compound & space group & method & DOS effective mass of electrons m$_{de}$ [m_0] & smallest principal value of the conduction-band effective mass tensor [m_0] & electron effective mass in the heaviest direction [m_0] & energy separation to the next conduction band at the CBM [eV] & valence-band DOS effective mass [m_0] & lowest hole effective mass in any crystal direction [m_0] \\
\hline
alpha-CsPbI3 & Pm-3m & r2SCAN+rVV10 & 0.73 & 0.21 & 0.21 & 0.00 & 0.14 & 0.15 \\
KSbSe2 & R-3m & r2SCAN+rVV10 & 0.29 & 0.15 & 1.33 & 1.26 & 9.57 & 0.78 \\